Simulation summary

With binary-encounter-Bethe (BEB) theory on G0W0 levels//ωB97X-D3(BJ), we obtain for gaseous TeHMe (name: hydrido(methyl)tellurium) (remark: this method missed its lab check) a maximum of the total ionization cross section σ_ion(E) for electron collisions of 9.48 Å².
With TASK on r2SCAN geometries, we obtain for InN (space group P63mc) with 2.78% S occupancy of the N sites (8.9×10²⁰ S atoms per cm³) (periodic array of neutral dopants, at the undoped r2SCAN lattice, no spin-orbit coupling) (remark: not checked against measurements) a penetration of the Fermi level into the conduction band of the impurity-free host with as many electrons in a uniform positive background of 1.546 eV.
Calculations on a free-standing (101) film of 6 cation layers cut from tetragonal (P42/nmc) Hf0.5Zr0.5O2 (indexed on a 3.6 × 3.6 × 5.2 Å cell, Hf and Zr in alternate planes, bare, doped with 1 N for O and 1 F for O per 45 Å² cell, dopants in the second cation layer) with PBEsol on r2SCAN+rVV10 geometries (remark: not checked against measurements; the doped film is only metastable) yield a N solution energy with HF and NH3 as sources and H2O as sink of 1.450 eV per N and a Δ(E_vac,near − E_vac,far) on doping (faces near to and far from the dopants) of -0.75 eV.
Calculations on an ordered monolayer of the sulfonic acid C4H10O3S (R-SO3H → RSO3* + ½ H2, R = butyl) on pristine Pt(111) (5 molecules per nm², 1 per cell) with optB88-vdW on rev-vdW-DF2 geometries (remark: this kind of calculation missed its lab check; such changes were mostly too negative; noisy by about 0.05 eV; includes a rearrangement of the surface) yield a work function shift ΔΦ on coating of -2.41 eV.
With PBEsol (partly with r2SCAN force constants) + T-matrix and Boltzmann transport, we obtain for Er_Si in 4H-SiC (4H polytype, quasi-cubic (k) Si site, charge +1, 2 unpaired electrons, no free-carrier scattering, averaged over directions) (remark: the same calculation in r2SCAN missed its lab check on dopants that give free carriers; the defect's scattering is probably a little low; leaves out scattering by the defect's spin or reorientation; rough, as its electronic state depends on the k-points; sensitive to a small gap between the defect's levels) a defect concentration nd that lowers κL by 10% at room temperature of 1.4e+18 cm^-3 and a defect concentration nd that lowers κL by 50% at room temperature of 2.8e+19 cm^-3.
Calculations on Rh thermal ALD process CpRh(CO)2/O2 on Rh(211) (doses: 10 Pa for 2 s then 100 Pa for 10 s, with 5 s purges) with a mean-field microkinetic model on rev-vdW-DF2 (worse than guessing on published processes) (remark: this model missed its lab check; every site acts as a step edge in the model; the precursor already loosens a ligand as it lands; the model has no sink for the precursor's carbon, so any that stays limits growth; crowding rests on a rough rule; saturation is unsure, as dense layers rebuild the surface; no growth of Rh, with solid RhO2 favoured; that may be false, as this functional puts deposition too far uphill) yield a net growth per cycle (GPC) of Rh at 100 °C of 0.010 atoms/nm².
With r2SCAN meta-GGA, we obtain for an O atom (bonded to 1 Ga and 2 Zn; 3.42 Å from the defect) at interstitial H (charge -1; as a hydroxyl; nearest metals Zn at 2.5 Å, Zn at 2.5 Å, Ga at 2.6 Å, Ga at 2.6 Å and Ga at 2.9 Å) in amorphous multicomponent oxide with In, Ga and Zn cations in a mole ratio of 1:2:1 (remark: not checked against measurements; a learned potential made the glass; metals trap two of the electrons, and in HSE06 such forms are almost never as stable as charge +1; includes a lasting rearrangement of the glass; without the cell's charged background, about 0.2 eV higher per unit of positive charge; with the core hole its sign may differ) an initial-state ΔBE(O 1s) vs. the O mean in the defect-free film of 0.11 eV and an O 1s BE shift (initial state only, same atom, defective minus pristine) of 0.03 eV.
With HSE06 on r2SCAN+rVV10 geometries, we obtain for wurtzite Al0.67Sc0.33N alloyed with Si at 4.17% of the metal sites and C at 4.17% of the non-metal sites (stress-free, one quasi-random Al30Sc16Si2C2N46 cell, lowest unconstrained path found for polarization reversal in 48 formula units) a calculated bandgap (at the transition state) of 3.34 eV.
With PBEsol ΔSCF on r2SCAN+rVV10 geometries, we obtain for an N atom (in H3N2; bonded to 2 H and N, and to Cu of the surface) of the adsorbed product of the step N2H4 → NHNH2* + H* (N2H4 dissociates at a bond to H) on pristine Cu(111) (coverage 1.14 per nm²) (remark: not checked against measurements; the product may have lower forms) a vacuum-referenced N 1s binding-energy shift (work function of the adsorbate-free surface added) vs. gas-phase N2H4 (N bonded to 2 H and N) of -0.82 eV.
Calculations on S_O in periclase (MgO) (charge +1, spin 1/2, about D2h symmetry, nucleus: Mg with 6 O at 2.07 to 2.18 Å, 4.73 Å from the atom with the most spin, mean of 4 alike) with PBEsol on HSE06 geometries (remark: the isotropic part lacks core polarization) yield an isotropic hyperfine constant a(²⁵Mg) of 0.50 MHz and an anisotropic ²⁵Mg hyperfine coupling constant b (A∥ = a + 2b) of -0.13 MHz.
With r2SCAN meta-GGA, we obtain for an O atom (bonded to 2 In and 3 Zn; 3.29 Å from the defect) at interstitial H (charge -1; as H on metal; nearest metals In at 1.9 Å, In at 2.0 Å, Zn at 2.8 Å, In at 2.9 Å and Zn at 3.1 Å) in amorphous indium zinc oxide with an atomic In:Zn ratio of 1:2 (remark: not checked against measurements; a learned potential made the glass; usually not the lowest form at this charge; without the cell's charged background, about 0.2 eV higher per unit of positive charge; with the core hole its sign may differ) an initial-state ΔBE(O 1s) vs. the O mean in the defect-free film of -0.28 eV and an O 1s BE shift (initial state only, same atom, defective minus pristine) of -0.31 eV.
Calculations on the gas-phase ligand exchange PtH(CH3)2Cp + BH3 → PtH2(CH3)Cp + BH2CH3 with CCSD(T)//ωB97X-D3(BJ) (remark: not checked against measurements) yield a heat of reaction ΔH at 298 K of -70.4 kJ mol⁻¹.
With r2SCAN+rVV10//rev-vdW-DF2, we obtain for the dissociation of adsorbed H2O2 into adsorbed OOH and H on Mo(110) at an EtCp precoverage of 2.3 nm⁻² (1.75 nm² cell) (remark: the same calculation in rev-vdW-DF2 missed its lab check on clean surfaces' barriers; an adsorbed state may be short-lived; only an estimate, as no saddle converged; the top lies below the separated reactants or products) an energy barrier for the surface reaction from the adsorbed initial state of -0.12 eV.
Calculations on vacancy-assisted K migration in tantalum nitride TaN in P-6m2 (on Ta's site, paired with a vacancy of Ta) with RPBE on r2SCAN geometries (remark: the same calculation in r2SCAN missed its lab check; a structure wasn't relaxed in its final electronic state) yield an extrinsic diffusion activation energy (fixed vacancy concentration) of 2.74 eV.
With HSE06 on r2SCAN geometries, we obtain for an O atom (neighbours Ga at 1.92 Å (which has 5 O), In at 2.06 Å (5 O), In at 2.12 Å (5 O); 2.67 Å from the defect) at interstitial H (charge -1; as H on metal; nearest metals Zn at 1.7 Å, In at 1.8 Å, In at 2.6 Å, In at 3.3 Å and Ga at 3.7 Å) in amorphous multicomponent oxide with In, Ga and Zn cations in a mole ratio of 3:2:1 (remark: such values missed their lab check; a learned potential made the glass; usually not the lowest form at this charge) an electric quadrupole coupling constant C_Q of the O-17 nucleus of 4.56 MHz and an asymmetry parameter of the nuclear quadrupole interaction of 0.56.
With r2SCAN meta-GGA, we obtain for an O atom (bonded to 2 Ga and 1 Zn; 2.82 Å from the defect) at interstitial H (charge -1; as a hydroxyl; nearest metals Zn at 2.4 Å, Zn at 2.5 Å, Ga at 2.6 Å, Ga at 2.8 Å and Zn at 3.0 Å) in amorphous gallium zinc oxide with an atomic Ga:Zn ratio of 1:1 (remark: such values missed their lab check; a learned potential made the glass; metals trap two of the electrons; includes a lasting rearrangement of the glass) an electric quadrupole coupling constant C_Q of the O-17 nucleus of 4.76 MHz and an asymmetry parameter of the nuclear quadrupole interaction of 0.60.
Calculations on the reaction Ir(hfac)(CO)2(g) + 9/2 H2(g) + 3/2 O2(g) → Ir(s) + CF3CHO(g) + CO2(g) + 3 CO(g) + CH4(g) + H2O(g) + 3 HF(g) (hfac: hexafluoroacetylacetonate) with r2SCAN+rVV10//rev-vdW-DF2 (remark: this method missed its lab check, putting depositions too far uphill) yield an electronic reaction energy ΔEr of -6.26 eV, a reaction free energy ΔG(T = 200 °C, pi = 1 bar for each gas) of -8.57 eV, a reaction free energy ΔG(T = 300 °C, pi = 1 bar for each gas) of -9.14 eV and a reaction free energy ΔG(T = 400 °C, pi = 1 bar for each gas) of -9.69 eV.
With ωB97M-V/C-PCM//B3LYP-D4, we obtain for the wet-etch step in which aqueous H2PO4⁻ breaks the Zr-O bond of the ZrO2 cluster model Zr(OH)3-OZr(OH)3 (3 further explicit waters, etchant at 1 mol/L, a path on which the metal first binds the new group) (remark: this method missed its lab check; the metal has fewer neighbors than in many solids, so may react far more easily than its film; the metal may hold too few waters; ωB97M-V's barriers on metals are below measured ones; forms with a further bridge, which can be much lower, were left out) a free energy of activation ΔG_act (25 °C, max. rise from reactants or any prior minimum) of 54.4 kJ mol⁻¹ and a decadic logarithm of the Eyring–Polanyi rate per bond in s⁻¹ at 25 °C with etchant at 1 mol dm⁻³ of 3.3.
With RPBE//r2SCAN+rVV10, we obtain for the reaction Zn* + 2 F* + 2 THF(g) → Zn vacancy + ZnF2(THF)2(g) at a top Zn atom (originally bonded to 5 F) on ZnF2 surface with (110) orientation (1.65 nm² cell) (remark: not checked against measurements) an overall reaction energy, normalised to the number of atoms removed of 1.16 eV.
With r2SCAN meta-GGA, we obtain for Be_Ti in tetragonal PbTiO3 a Bader charge on Be for defect charge state q = 0 of 1.76 e and a Bader charge on Be for defect charge state q = -2 of 1.76 e.
Calculations on a ferroelectric Pca2_1 Hf0.5Zr0.5O2(001) film sandwiched between O-terminated RuO2(100) electrodes under short-circuit conditions (8 cation planes thick, ordered alloy, rutile RuO2 strained to fit the film, abrupt single-domain model, polarization counted from cubic fluorite, with 1/2 O removed and 1/2 F added for each outermost cation at its top interface) with RPBE on r2SCAN+rVV10 geometries (remark: not checked against measurements; an electrode reconstructed; an energy is sensitive to spin) yield a [E(P↑) − E(P↓)]/A of 0.29 J m-2.
With binary-encounter-Bethe (BEB) theory on G0W0 levels//ωB97X-D3(BJ), we obtain for gaseous InBr3(NHMe2) (name: tribromo(dimethylamine)indium) (remark: not checked against measurements) a total cross section for ionization by electron impact at 12 eV of 1.61 Å², a total cross section for ionization by electron impact at 15 eV of 5.31 Å², a total cross section for ionization by electron impact at 20 eV of 11.1 Å², a total cross section for ionization by electron impact at 30 eV of 18.7 Å², a total cross section for ionization by electron impact at 50 eV of 24.3 Å² and a total cross section for ionization by electron impact at 70 eV of 25.1 Å².
Calculations on F interstitial in an electrode/dielectric/electrode stack of amorphous HfO2 between TiN(001) (2.2 Å inside the electrode from interface 1, 8.6×10¹³ per cm²) with r2SCAN meta-GGA (remark: one site in one model; the defect moves or rebonds away from this site; only metastable here; another form of the defect shifts it differently; only its sign was checked against measurements) yield a shift in electron barrier height (positive if the EWF increases) of 0.01 eV.
Calculations on the reaction Al(CH3)2Cl* → Al(CH3)Cl* + CH3* on Al-terminated θ-CuAl2(001) precovered with 1.1 iPr-amd per nm² (1.83 nm² cell, iPr-amd: N,N'-diisopropylacetamidinate) with harmonic transition-state theory on r2SCAN+rVV10//rev-vdW-DF2 (remark: the same calculation in rev-vdW-DF2 missed its lab check on clean surfaces' barriers; may be too fast, as any rise to the separated fragments isn't counted) yield a log10 of the forward rate coefficient in s⁻¹ at 200 °C of 6.7, a log10 of the forward rate coefficient in s⁻¹ at 300 °C of 7.5, a log10 of the forward rate coefficient in s⁻¹ at 400 °C of 8.0 and a base-10 logarithm of the reaction probability per incident gas molecule at 300 °C, if not blocked by the layer of 0.0.
Calculations on polar orthorhombic (Pca21) Hf0.5Zr0.5O2 with Ge on 3.12% of the cation sites and Ti on 3.12% of the cation sites (stress-free, one quasi-random Hf15Zr15GeTiO64 cell, uniform polarization reversal with the polar and spacer layers swapping roles) with r2SCAN meta-GGA (remark: the same calculation in r2SCAN+rVV10 missed its lab check; another path to the same state is lower; real films switch at far lower fields) yield an intrinsic coercive field from the maximum slope of the switching path, forward of 8.8 MV/cm and a homogeneous-switching coercive field from the path's steepest slope, backward of 8.9 MV/cm.
With r2SCAN meta-GGA, we obtain for the As–As solute pair (both atoms on Si lattice sites) in nickel silicide NiSi in Pnma (MnP type structure, 96-site supercell, 3.19 Å apart, on lattice sites 3.16 Å apart, sharing 2 host neighbours) a change in relaxation volume upon pair formation of 0.0 Å^3, a maximum displacement d_max of the host atoms of 0.06 Å, a q_Bader(As) of -0.13 e, a minimum As-Ni distance of 2.29 Å and an offset Δr(As) from the lattice site of 0.03 Å.
With r2SCAN meta-GGA, we obtain for an O atom (neighbours Zn at 1.94 Å (which has 4 O), Zn at 1.98 Å (4 O), In at 2.21 Å (6 O), In at 2.26 Å (5 O); 2.57 Å from the defect) at interstitial H (charge -1; as H on metal; nearest metals Zn at 1.7 Å, In at 2.0 Å, Zn at 2.5 Å, Zn at 3.2 Å and In at 3.3 Å) in amorphous In-Zn oxide (In:Zn = 5:1) (remark: not checked against measurements; a learned potential made the glass; usually not the lowest form at this charge; without the cell's charged background, about 0.2 eV higher per unit of positive charge; with the core hole its sign may differ) an initial-state ΔBE(O 1s) vs. the O mean in the defect-free film of -0.28 eV and an O 1s BE shift (initial state only, same atom, defective minus pristine) of -0.24 eV.
Calculations on gaseous SnFBr2 (name: dibromofluorotin) with binary-encounter-Bethe (BEB) theory on G0W0 levels//ωB97X-D3(BJ) (remark: not checked against measurements) yield a total cross section for ionization by electron impact at 10 eV of 0.0209 Å², a total cross section for ionization by electron impact at 12 eV of 0.458 Å², a total cross section for ionization by electron impact at 15 eV of 2.43 Å², a total cross section for ionization by electron impact at 20 eV of 5.65 Å², a total cross section for ionization by electron impact at 30 eV of 9.65 Å² and a total cross section for ionization by electron impact at 50 eV of 12.5 Å².
Calculations on the Mn_Ga–Ge_Ga center in α-GaN (net spin 4 μB at charge +1 and 5 μB at charge 0) with DD-r2SCAN + one-dimensional multiphonon theory with HSE06 coupling (remark: from an extrapolated curve; such values missed their lab check badly, and real capture can be far faster) yield a hole capture cross-section σp at room temperature via direct multiphonon emission, defect charge q = 0 before capture of 7e-18 cm².
Calculations on the reaction O-GaMe2* + AcOH → O-GaMe(OAc)* + CH4 (co-reactant's ligand exchange; following O-H* + GaMe3 → O-GaMe2* + CH4; the grafted Ga is bonded to one O and one OH of the surface) on α-cristobalite SiO2(101) surface with 4.9 single silanol groups/nm² (1.63 nm² cell) with rev-vdW-DF2//r2SCAN+rVV10 (remark: not checked against measurements; includes a rearrangement of the surface) yield a reactant adsorption energy (negative if bound) of -0.93 eV.
With RPBE//rev-vdW-DF2, we obtain for SiH2I adsorbed on Si-terminated IrSi(011) (axes b < a < c) precovered with 8.9 Cl per nm² (1.57 nm² cell) (remark: the same calculation in rev-vdW-DF2 missed its lab check on clean surfaces; an adsorbed state may be short-lived) an adsorption energy relative to that on the clean surface (positive = destabilized) of 1.28 eV.
Calculations on a 3-atom Co cluster on bare monoclinic WO3(001) (lowest form found, unreacted with the surface) with r2SCAN+rVV10 (remark: this method missed its lab check; may include a change of the surface itself; the reference is hcp Co, though this method puts fcc lower) yield a formation energy per atom with respect to bulk metal of 1.21 eV.